{"compound": "Hf6ZrC3N4", "space_group": "C2/m", "system": "neutral vacancy on the Hf sublattice (next to 6 C), 42-atom cell, μi = μi(pure element)", "method": "PBEsol", "formation enthalpy [eV]": 8.90}
{"compound": "Zr3InCN", "space_group": "P-3m1", "system": "neutral antisite Zr on the In sublattice, 36-atom cell, μi = μi(pure element)", "method": "PET-OMAD-S (machine-learned potential)", "formation enthalpy [eV]": 1.36}
{"compound": "Y2Pd2Ga3", "space_group": "C2/m", "system": "neutral antisite Pd on the Y sublattice, 28-atom cell, μi = μi(pure element)", "method": "PBEsol", "formation enthalpy [eV]": 1.37}
{"compound": "Sr2CaPbTe4", "space_group": "P2/m", "system": "neutral O in an interstitial position, 32-atom cell, μi = μi(pure element)", "method": "SevenNet-l3i5 (machine-learned potential)", "formation enthalpy [eV]": -1.53}
{"compound": "Hf5Ti2C7", "space_group": "P-1", "system": "neutral vacancy on the Hf sublattice (site 3 of 3), 42-atom cell, μi = μi(pure element)", "method": "r2SCAN", "formation enthalpy [eV]": 9.33}
{"compound": "LaScAl2", "space_group": "Fm-3m", "system": "neutral vacancy on the La sublattice, 32-atom cell, μi = μi(pure element)", "method": "r2SCAN", "formation enthalpy [eV]": 0.83}
{"compound": "TiCrAl6", "space_group": "P4/mmm", "system": "neutral vacancy on the Cr sublattice, 32-atom cell, μi = μi(pure element)", "method": "PBEsol", "formation enthalpy [eV]": 1.02}
{"compound": "Ti2VMo5N4", "space_group": "Pmm2", "system": "neutral antisite Ti on the Mo sublattice (site 1 of 5), 24-atom cell, μi = μi(pure element)", "method": "LAK", "remark": "doubtful: it includes the strain energy of another functional's geometry", "formation enthalpy [eV]": -1.64}
{"compound": "WMo3Se7Te", "space_group": "Pm", "system": "neutral Se-on-Mo antisite (next to 4 Se and 2 Te), 24-atom cell, from the pure elements", "method": "rVV10", "formation enthalpy [eV]": 4.12}
{"compound": "Y2Pd3CuGa4", "space_group": "P-4m2", "system": "neutral antisite Y on the Pd sublattice (4-fold site), 30-atom cell, μi = μi(pure element)", "method": "PBEsol", "formation enthalpy [eV]": 1.64}
{"compound": "Zr3Ni4Si2", "space_group": "P31m", "system": "neutral Ni vacancy (12-fold site), 27-atom cell, from the pure elements", "method": "r2SCAN", "formation enthalpy [eV]": 2.36}
{"compound": "CsGaSe2", "space_group": "C2", "system": "neutral vacancy on the Cs sublattice, 32-atom cell, μi = μi(pure element)", "method": "AM05", "remark": "doubtful: it includes the strain energy of another functional's geometry", "formation enthalpy [eV]": 3.68}